Calculated properties

According to rev-vdW-DF2, the N-covered Cu(111) surface (5.9 N atoms/nm²) (remark: this method missed its lab check on pure metals; metastable, as a structure with two adatoms bonded lies lower) has a mean adsorption energy per N atom (N taken from gaseous NH3 minus 3/2 H2, negative if exothermic) of 2.08 eV.
According to BEEF-vdW on rescaled rev-vdW-DF2 geometries, a layer of N adatoms on Al/Ni-terminated NiAl(110) (10.0 N atoms/nm²) (remark: the same calculation in rev-vdW-DF2 missed its lab check on pure metals; the layer reconstructs the surface, and other reconstructions may be lower; metastable, as a structure with a displaced host atom lies over 1 eV lower) has a mean adsorption energy per N atom (N taken from gaseous NH3 minus 3/2 H2, negative if exothermic) of 1.02 eV.